DFT results

At the r2SCAN with HSE06's shift level, amorphous TiO2/Al2O3-doped HfO2 (19.5 mol% TiO2 and 2.6 mol% Al2O3) (remark: a learned potential made the glass) shows a calculated Tauc band gap of 4.32 eV and a refractive index at a wavelength of 633 nm of 2.139. According to r2SCAN with HSE06's shift, amorphous Al63Zr25Si12 oxide (remark: a learned potential made the glass) has a calculated Tauc band gap of 5.55 eV and a refractive index at a wavelength of 633 nm of 1.797. According to r2SCAN with HSE06's shift, amorphous Si37Ge10Te53 (remark: a learned potential made the glass; this method failed a lab check: Tauc gap, between like materials) has a calculated Tauc band gap of 1.13 eV. At the r2SCAN with HSE06's shift level, a-La2O3-HfO2-Al2O3 (molar ratio 28.5:54:17.5) (remark: a learned potential made the glass) shows a calculated Tauc band gap of 5.63 eV and a refractive index at a wavelength of 633 nm of 1.989.